First-principles data

O diffusion along the coincidence interface of Ru(0001) with Ta-terminated WC-type TaN(0001), 16:13 heterointerface supercell, azimuthal angle 13.9°, misfit strain of 2.2% and 2.2% accommodated in TaN; RPBE (remark: the same calculation in r2SCAN missed its lab check; an idealized interface); energy of substitutional O above the most favourable O configuration there: 1.64 eV; ΔE(O_i) relative to the most stable O state there: 0.00 eV
bare anatase TiO2(101), ordered monolayer of the thiol C7H8S (R-SH → RS* + H*, R = benzyl, H* on a surface anion); optB88-vdW on rev-vdW-DF2 geometries (remark: not checked against measurements; a small difference, which magnifies errors; at one density or more, protons moved, so the layer isn't quite the equation's product); ΔE per added molecule (2.58 → 3.45 molecules/nm², ΔE < 0 favorable): -1.3 eV; ΔE per added molecule (3.45 → 5.17 molecules/nm², ΔE < 0 favorable): -0.7 eV
tetragonal Al3Zr (space group I4/mmm), free-standing [110] nanowire (d = 0.96 nm), Strukturbericht D0₂₃, 24 atoms per translational repeat, stoichiometry Al18Zr6, at 300 K, longitudinal current; PBEsol + non-self-consistent spin-orbit coupling on rescaled r²SCAN geometries (remark: not checked against measurements; functionals differ widely on its moments); ballistic conductance Gb with EF shifted by -0.2 eV: 2.85 G₀; ballistic conductance Gb with EF shifted by -0.1 eV: 1.78 G₀; ballistic conductance Gb with EF shifted by +0.1 eV: 4.52 G₀; ballistic conductance Gb with EF shifted by +0.2 eV: 3.92 G₀
triclinic ordered GeSe0.75S0.25 (space group P-1), Ti at the Ge position, ordered alloy, Wyckoff position 2i, coordination 1 S + 2 Se, d_avg = 2.53 Å, Δμ = 0 relative to the pure elements; HSE06 (remark: a hybrid suits this metal reservoir poorly; not checked against measurements); formation energy with the Fermi level at midgap: -1.59 eV; lowest-formation-energy charge state at midgap: 0.00 e; E_f(q = +1, EF = E_VBM): -2.21 eV; E_f(q = 0, EF = E_VBM): -1.59 eV; E_f(q = -2, EF = E_VBM): 1.20 eV
a-InZnO (In:Zn = 1:2), Zn atom (bonded to 5 O at 1.93 to 2.24 Å), non-defective cell, melt-quench realization 7; HSE06 on r²SCAN geometries (remark: such values missed their lab check; a learned potential made the glass); ⁶⁷Zn NMR quadrupolar coupling parameter C_Q: -29.6 MHz
SiH3SiHSiH3 surface species on the mixed Co–Si termination of CoSi(100) with cyclopentadienyl (Cp) preadsorbed at an areal density of 1.9 nm⁻², supercell area of 1.56 nm²; rev-vdW-DF2 (remark: this method missed its lab check on clean surfaces; the clean surface's cell may differ in width); E_ads − E_ads(clean surface), positive if weaker: 0.31 eV
zinc-blende GaP, complex formed by Si at the Ga position and a Ga-site vacancy, charge -1, spin 1/2, about C1 symmetry, nucleus: Ga with 4 P at 2.35 to 2.38 Å, 2.35 Å from the atom with the most spin; HSE06 (remark: the isotropic part lacks core polarization); smallest-magnitude principal value of the ⁶⁹Ga hyperfine tensor: -41.2 MHz; intermediate-magnitude principal value of the ⁶⁹Ga hyperfine tensor: -47.2 MHz; largest-magnitude principal value of the ⁶⁹Ga hyperfine tensor: -50.5 MHz
scission of the In-O linkage in In(OH)2(H2O)-OSn(OH)3, a cluster model for an oxide containing In, Ga, Zn or Sn such as IGZO or ITO, by HCl in water, 3 more waters included explicitly, 1 mol dm⁻³ etchant with its components already associated, metal first takes up the new ligand; ωB97M-V/C-PCM//B3LYP-D4 (remark: this method missed its lab check; the change with temperature is unreliable; the metal has fewer neighbors than in many solids, so may react far more easily than its film; the metal may hold too few waters; ωB97M-V's barriers on metals are below measured ones; forms with a further bridge, which can be much lower, were left out); lg(k/s⁻¹) per bond from Eyring theory at 80 °C and c(preassociated etchant) = 1 mol/L: 4.8
homogeneous gas reaction in which SnHCl3 and BH3 swap ligands to yield SnH2Cl2 and BH2Cl; ωB97X-D3(BJ); ΔS of reaction at 1 bar and 298 K: 16.7 J/(mol K); zero-point vibrational energy contribution to the heat of reaction: 1.8 kJ/mol
post-reaction complex of the abstraction Pt(CH3)2(CO)2 + O → Pt(CH2)(CH3)(CO)2 + OH in the gas phase, spin multiplicity 3; PBE0-D3(BJ)//ωB97X-D3(BJ) (remark: not checked against measurements); enthalpy relative to the separated reactants at 298 K: -62.3 kJ/mol
a (101) superlattice of rutile TiO2 and ZrO2, 1 and 3 cation planes in turn, stress-free, space group Pc, the ideal rutile cell's axes; PBEsol (remark: not checked against measurements; the cell is polar, so this may be a frozen ferroelectric's response; undoped rutile TiO2 comes out much too soft); P_ion (formal charges): 9.0 μC cm⁻²
monoclinic ZrO2 (space group P21/c), Al on Zr's site next to C on O's site, charge +1, on the O site with 3 Zr at 2.05 to 2.16 Å; r2SCAN; Bader effective charge of an individual O atom at a distance of 5.3 Å from the defect center: -1.34 e